Calculated properties

When a single Cu atom inserted into an amorphous SiCN:H network with 21 at.% H (mean over cells' lowest sites) is calculated with r²SCAN (remark: not checked against measurements; the glass is a bond-switching model; charge or spin leaves the guest in some cells; the guest binds to a flaw of the glass in some cells), the (+1/0) defect level above the top of the valence band is 1.14 eV.

When the H-N pair (H_i–N_i) in m-hafnium(IV) oxide (net spin 0 μB at charge +2 and 1 μB at charge +1, in a metastable form at charge +2) is calculated with DD-r2SCAN (remark: one charge is never the lowest (negative U)), the (+2/+1) defect level above the top of the valence band is 2.19 eV and the (+2/+1) defect level below the bottom of the conduction band is 4.39 eV.

We ran DD-r2SCAN on the Mg-O pair (Mg_Si–O_N) in β-trisilicon tetranitride (in its lowest form at each charge) (remark: not checked against measurements) and found that its (+1/0) defect level above the top of the valence band is 0.57 eV, its pressure coefficient of ε(+1/0) − EV is -4 meV/GPa and its pressure coefficient of the depth of the (+1/0) charge transition level below the conduction band edge is 18 meV/GPa.

We ran DD-RSH-CAM on C substituting for Sc in cubic scandium sesquioxide (on the 24d site with 6 O neighbours at a mean 2.12 Å) (remark: the host's gap may be too wide; this method missed its lab check) and found that its (+1/-1) defect level above the top of the valence band is 4.82 eV and its (+1/-1) defect level below the bottom of the conduction band is 2.46 eV.

When the Si-vacancy pair (Si_Zr–V_O) in monoclinic zirconium(IV) oxide (in its lowest form at each charge) is calculated with HSE (remark: its two charges lie on unlike sites or axes; not checked against measurements), the (+2/0) defect level above the top of the valence band is 4.10 eV, the pressure coefficient of ε(+2/0) − EV is 12 meV/GPa and the pressure coefficient of the depth of the (+2/0) charge transition level below the conduction band edge is -15 meV/GPa.

We ran DD-RSH-CAM + a hydrogenic model with r2SCAN's band mass on the Si interstitial in tungstia (space group P21/c) (remark: a lower state may be missing; this method missed its lab check) and found that its (+4/+3) defect level above the top of the valence band is 3.69 eV, its (+4/+3) defect level below the bottom of the conduction band is 0.20 eV, its (+3/+2) defect level above the top of the valence band is 3.78 eV, its (+3/+2) defect level below the bottom of the conduction band is 0.11 eV, its (+2/+1) defect level above the top of the valence band is 3.84 eV and its (+2/+1) defect level below the bottom of the conduction band is 0.05 eV.

We ran r2SCAN+rVV10 on a lone Ni adatom on free-standing Cairo-pentagonal monolayer PdSe2 (remark: the carrier is lower when delocalised; such values missed their lab check) and found that its (+1/0) defect level above the top of the valence band is -0.45 eV, its (+1/0) defect level below the bottom of the conduction band is 2.06 eV and its ε(+1/0) − E_vac is -6.06 eV.

We ran HSE on Sn on Ga's site in free-standing monolayer GaSe (remark: such values missed their lab check) and found that its (+1/0) defect level above the top of the valence band is 1.84 eV, its (+1/0) defect level below the bottom of the conduction band is 1.00 eV, its ε(+1/0) − E_vac is -4.47 eV, its (0/-1) defect level above the top of the valence band is 2.30 eV, its (0/-1) defect level below the bottom of the conduction band is 0.55 eV and its ε(0/-1) − E_vac is -4.01 eV.